Within r2SCAN, P-for-Ir substitution at the Σ5 (310)[001] symmetric tilt grain boundary in IrAl of CsCl type (on the Ir site under the strongest compression, 1 solute/0.85 nm²) (remark: not checked against measurements) is found to have an E<sub>seg</sub> relative to a substitutional site in bulk IrAl (negative if bound) of -0.66 eV.